Simulation summary

Formula  Symmetry  System  measured  Theory  Remark  Result
HfTiMnPt  P4mm  -  -  HSE03  -  theoretical bandgap 0.0 eV
SrMoIr  P4/nmm  -  -  MS-B86bl  -  average volume per atom 25 Å^3/atom
BaCuZn₃  I4mm  -  -  PET-OMAD-S (machine-learned potential)  doubtful: it relaxed to a cell whose proportions differ from the given one's by over 8%  heat of formation -0.1 eV/atom
Na2CdGeSe4  I-42m  -  -  PET-OMat-S (machine-learned potential)  -  C44 5.75 GPa; ν_VRH 0.338; longitudinal sound velocity vl (polycrystalline) 2.723 km/s; aggregate shear-wave velocity VS 1.348 km/s; Debye temperature ΘD from the average sound velocity 153.6 K
GaAl2As2Sb  Pm  -  -  hybrid DFT (HSE06)  -  average volume per atom 25 Å^3/atom
Nb₃Mo₃AgAl  R3  -  -  MACE-MPA-0 (machine-learned potential)  -  polycrystalline shear modulus in the Voigt-Reuss-Hill approximation 67.24 GPa; E_Hill 177.9 GPa; C11 259.0 GPa; C12 124.2 GPa; C13 129.5 GPa; C33 223.0 GPa
Hf₂NbAu  P4/mmm  -  -  DFT (r2SCAN)  -  lattice parameter along the a axis 3.411 Å; c lattice constant 6.698 Å; ρ 13.78 g/cc; avg. NN distance rNN 2.926 Å; mean bond length at the Hf site for 14-fold coordination 3.131 Å
Mg2InNbO6  R3  -  -  DFT (r2SCAN)  without LO-TO splitting  maximum zone-center phonon frequency (no LO-TO splitting) 752 cm^-1
CsRbNa₂S₂  P4mm  -  -  DFT (PBEsol)  -  bulk modulus K 24 GPa
zinc-blende ZnS  -  uniaxial strain ∥ [110]: +3%, transverse dimensions constant  unstrained ZnS (sphalerite, F-43m): band gap = 3.6 eV  hybrid DFT (HSE06)  -  theoretical lowest direct bandgap 3.180 eV
CaAlLaGa  F-43m  in the CaMgLaGa lattice  -  hybrid DFT (HSE06)  -  theoretical bandgap 0.0 eV
Y2SiSe  I41/amd  -  -  DFT (LDA)  -  density of states within about 0.2 eV of the Fermi energy 0.228 states/eV per atom
TaIr₂Cu  I4/mmm  biaxial ε∥ = -1.6%, (001) plane  -  DFT (r2SCAN)  without LO-TO splitting  maximum zone-center phonon frequency (no LO-TO splitting) 204 cm^-1
HfTiN₂O  I4mm  biaxial ε∥ = -0.8%, (110) plane  -  DFT (PBEsol)  -  average volume per atom 15 Å^3/atom
Li₂Bi₂O₂SSe  P4mm  -  -  rVV10  doubtful  hole conductivity effective mass (directional harmonic mean) 0.793 m_0
Cs₂TlInTe₂  Pm  -  -  DFT (r2SCAN)  -  mean bond length at the Cs site for 6-fold coordination 3.846 Å